First-principles data

Within HSE06//r2SCAN+rVV10, the reaction HF(g) → F(surface) + 1/2 H2(g) on initially bare Si(100), with buckled dimers (p(2×2)), after adsorbing 8.5 F per nm² (1.18 nm² cell) (remark: r2SCAN+rVV10 missed its lab check on metals; a rebuilt layer, which a real surface needn't reach) is found to have a cumulative average reaction energy up to this coverage, starting from zero of -1.73 eV. The reaction O(surface) + 2 HF(g) → 2 F(surface) + H2O(g) on α-quartz SiO2(0001) after exchange of 2.8 O/nm² for F at a F:O ratio of 2:1, starting from the bare siloxane termination (1.44 nm² supercell) was studied in HSE06//r2SCAN+rVV10 (remark: not checked against measurements; a rebuilt layer, which a real surface needn't reach), where its cumulative average reaction energy up to this coverage, starting from zero equals -1.24 eV and its mean reaction energy between 1.4 nm⁻² and this coverage equals -0.82 eV. The reaction HCl(g) → HCl(surface, split or whole) on initially bare AlN(10-10) surface at HCl coverage of 3.2 nm⁻² (0.93 nm² supercell) was studied in RPBE//r2SCAN+rVV10 (remark: not checked against measurements), where its cumulative average reaction energy up to this coverage, starting from zero equals -2.90 eV and its mean reaction energy between 2.2 nm⁻² and this coverage equals -2.59 eV. The reaction 1/2 H2(g) → H(surface) on InP(110) slab, initially bare, with H surface coverage of 8.2 atoms per square nanometre (1.47 nm² supercell) was studied in r2SCAN+rVV10 (remark: this method missed its lab check on metals), where its cumulative average reaction energy up to this coverage, starting from zero equals -0.24 eV and its mean reaction energy between 5.4 nm⁻² and this coverage equals -0.29 eV. Within rev-vdW-DF2//r2SCAN+rVV10, the reaction HF(g) → HF(surface, split or whole) on initially bare amorphous HfO2, after adsorbing 0.8 HF per nm² (1.20 nm² cell) (remark: not checked against measurements; one patch of a glass that a learned potential made) is found to have a cumulative average reaction energy up to this coverage, starting from zero of -2.58 eV. The reaction O(g) → O(surface) on clean C(100)-(2×1) surface of diamond, with symmetric dimers, after uptake of 23.7 O atoms/nm² (1.01 nm² supercell) was studied in HSE06//r2SCAN+rVV10 (remark: r2SCAN+rVV10 missed its lab check on metals; a rebuilt layer, which a real surface needn't reach; r2SCAN+rVV10's magnetism here may be an artefact), where its cumulative average reaction energy up to this coverage, starting from zero equals -5.16 eV. Within rev-vdW-DF2//r2SCAN+rVV10, the reaction O(surface) + 2 HBr(g) → 2 Br(surface) + H2O(g) on initially bare a-InGaZnO4 after replacement of 6.0 O/nm² with Br (2 Br per O replaced) (1.16 nm² supercell) (remark: not checked against measurements; a rebuilt layer, which a real surface needn't reach; one patch of a glass that a learned potential made) is found to have a cumulative average reaction energy up to this coverage, starting from zero of -2.14 eV and a mean reaction energy between 3.4 nm⁻² and this coverage of -1.61 eV. The reaction 1/2 H2(g) → H(surface) on Ni(100) + 12.5 H/nm² (adsorbed on the bare surface) (0.96 nm² supercell) was studied in RPBE//r2SCAN+rVV10 (remark: r2SCAN+rVV10 missed its lab check; its electronic state is in doubt), where its cumulative average reaction energy up to this coverage, starting from zero equals -0.37 eV and its mean reaction energy between 8.3 nm⁻² and this coverage equals -0.37 eV. The reaction HF(g) → HF(surface, split or whole) on β-Si3N4(10-10) with 3.0 HF/nm² adsorbed on the bare surface (1.32 nm² supercell) was studied in HSE06//r2SCAN+rVV10 (remark: not checked against measurements; a rebuilt layer, which a real surface needn't reach), where its cumulative average reaction energy up to this coverage, starting from zero equals -4.68 eV and its mean reaction energy between 2.3 nm⁻² and this coverage equals -4.37 eV. Within rev-vdW-DF2//r2SCAN+rVV10, the reaction O(surface) + 2 HF(g) → 2 F(surface) + H2O(g) on initially bare α-MoO3(010) with 3.1 × 10¹⁴ O atoms/cm² each replaced by 2 F (1.29 nm² supercell) (remark: not checked against measurements; a rebuilt layer, which a real surface needn't reach; the slab may be too thin) is found to have a cumulative average reaction energy up to this coverage, starting from zero of -0.31 eV and a mean reaction energy between 1.5 nm⁻² and this coverage of -0.42 eV. The reaction HBr(g) → Br(surface) + 1/2 H2(g) on initially bare Cu(100), after adsorbing 15.8 Br per nm² (1.01 nm² cell) was studied in r2SCAN+rVV10 (remark: this method missed its lab check; a rebuilt layer, which a real surface needn't reach), where its cumulative average reaction energy up to this coverage, starting from zero equals -0.87 eV. Within rev-vdW-DF2//r2SCAN+rVV10, the reaction H(g) → H(surface) on initially bare Ir(100), after adsorbing 0.9 H per nm² (1.18 nm² cell) (remark: r2SCAN+rVV10 missed its lab check) is found to have a cumulative average reaction energy up to this coverage, starting from zero of -3.06 eV.